| crystal | symmetry | functional | bulk elastic modulus [GPa] | lab value |
|---|---|---|---|---|
| VIrSi | F-43m | DFT-PBEsol | 220 | - |
| Hg3Zn2Se2Te3 | Imm2, #44 | SevenNet-0 (machine-learned potential) | 40 | - |
| HfZrRu2Sb2 | P-4m2, #115 | MACE-MPA-0 (machine-learned potential) | 147 | - |
| BaSrZn4 | Immm, #71 | PET-OMat-S (machine-learned potential) | 30 | - |
| wurtzite AlN | P63mc | DFT-PBEsol | 202 | bulk modulus = 210 GPa (wurtzite, 300 K) |
| Cs6OTe2 | Fm-3m, #225 | DFT-PBEsol | 13 | - |
| Ni2SnSb | P-6m2, #187 | MACE-MPA-0 (machine-learned potential) | 105 | - |
| Fe2NiRu5 | I4/mmm, #139 | PET-OMat-S (machine-learned potential) | 187 | - |
| ScCoIr2B2 | Cccm | DFT-PBEsol | 262 | - |
| BaLaTeS | C2/m | DFT-HSE06 | 50 | - |
| Cs3AuO | Pm-3m, #221 | DFT-PBEsol | 16 | - |
| TaMoAu2 | Pmmm, #47 | MACE-MPA-0 (machine-learned potential) | 217 | - |
| Mg3CuNi2In3 | P-62m, #189 | DFT-PBEsol | 82 | - |
| Ru2GeAl | P4/mmm, #123 | PET-OMat-S (machine-learned potential) | 202 | - |
| BaSr2O3 | Immm, #71 | rigid-ion Morse (force field) | 55 | - |
| Sc6Pd4AlIn | I4/mmm, #139 | DFT-PBEsol | 102 | - |
| ZnCd2C3N6 | C2/m, #12 | DFT-PBEsol | 105 | - |
| HfRhPdCu | Pmmm, #47 | DFT-PBEsol | 202 | - |
| Ca2MgNSb | P4/mmm, #123 | DFT-PBEsol | 68 | - |
| Cd4As3P5 | P2, #3 | DFT-PBEsol | 50 | - |
| AgTlTe | P-6m2, #187 | PET-OMat-S (machine-learned potential) | 26 | - |
| CaYAu2Ge2 | P-3m1, #164 | PET-OMat-S (machine-learned potential) | 67 | - |
| BaPdRhGe2 | I-4m2, #119 | DFT-PBEsol | 60 | - |
| IrCuMg4 | P4/mmm | DFT-PBEsol | 58 | - |
| Cu4TiTe4 | I-42m, #121 | DFT-PBEsol | 64 | - |
| K4Na2PSb | P-6m2, #187 | HISS | 17 | - |
| NiIr2 | P-3m1, #164 | DFT-r2SCAN | 324 | - |
| Ni2PdSe4 | Cmmm, #65 | DFT-PBEsol | 80 | - |
| Sc3BSn | Pm-3m | PET-OMAD-S (machine-learned potential) | 84 | - |
| LaPdIrGe2 | I-4m2 | SevenNet-0 (machine-learned potential) | 111 | - |
| In6P5As | Pmm2, #25 | DFT-PBEsol | 65 | - |
| WAs2 | P6_3/mmc, #194 | HSE12s | 132 | - |